Calculated properties

HSE06 hybrid DFT run on HgSnSe2 in P4/mmm finished: lowest optical phonon at the zone centre (negative if imaginary) = -35.24 cm⁻¹
PET-MAD-S 1.6 (machine-learned potential) run on ZnHfN₂ in P3m1, [0001] axis strained uniaxially by +1.5% finished: energy relative to the unstrained cell = 2.880 meV/atom, uniaxial stress, positive in tension = 5.213 GPa
MACE-MPA-0 (machine-learned potential) run on LiScIrAs in F-43m finished: longitudinal speed of sound in a polycrystal = 5.019 km/s, transverse speed of sound in a polycrystal = 2.252 km/s, elastic Debye temperature = 305.2 K
GGA-PBEsol run on BaAgO2 in P4/mmm finished: density = 7.072 g/cm³, mean distance to the nearest neighbour = 2.285 Å, lattice constant a = 4.233 Å, lattice constant c = 3.632 Å, mean distance from the Ba site to its 8 nearest neighbours = 2.789 Å
HSE06 hybrid DFT run on SrZnSi₂N₄ in I-4, using the CaZnSi₂N₄ cell parameters finished: calculated band gap = 3.52 eV
rev-vdW-DF2 run on scandium(III) sulfide (Sc₂S₃) in P-3m1 finished: formation energy = -2.05 eV/atom; vs experimental value: Sc2S3 (Fddd): formation enthalpy -1171.5 kJ/mol (298 K)
rVV10 run on Bi₂Sb₂STe₅ in R3m (remark: doubtful: the gap is so narrow that the bands may be inverted) finished: hole mass (harmonic mean over directions) = 0.153 m_e
r2SCAN+SOC run on ZrAuAl in P6₃mc finished: formation energy = -0.75 eV/atom
GGA-PBEsol run on NbW2RuC4 in Cmm2 finished: volume = 10.3 Å³/atom
MS0 run on CdZnPb₂As₄ in I-4, using the CdZnPb₂Sb₄ cell parameters finished: calculated band gap = 0.00 eV
r2SCAN meta-GGA run on K₂GeSeTe in P2₁/m finished: density = 3.256 g/cm³, mean distance to the nearest neighbour = 2.836 Å, lattice constant a = 8.871 Å, lattice constant b = 4.326 Å, lattice constant c = 9.711 Å, β of the conventional cell = 102.0 °
GGA-PBEsol run on NaSrAlH₆ in F-43m finished: elastic constant C44 = 27.04 GPa, Poisson's ratio (Hill average) = 0.212, longitudinal speed of sound in a polycrystal = 5.429 km/s, transverse speed of sound in a polycrystal = 3.283 km/s, elastic Debye temperature = 488.2 K
GGA-PBEsol run on K2H2S in C2/c finished: volume = 19.9 Å³/atom
PET-MAD-S 1.6 (machine-learned potential) run on Ti2Ir2RhPt3 in Fmmm finished: transverse speed of sound in a polycrystal = 3.045 km/s, elastic Debye temperature = 411.8 K
HSE06 hybrid DFT run on In₃AlP₃Sb in Cm, using the Ga₃AlP₃Sb cell parameters finished: mean distance to the nearest neighbour = 2.379 Å, mean distance from the In site to its 4 nearest neighbours = 2.500 Å
SevenNet-l3i5 (machine-learned potential) run on NbRhNi₂ in P4/mmm (remark: without LO-TO splitting) finished: highest zone-center phonon frequency = 228 cm-1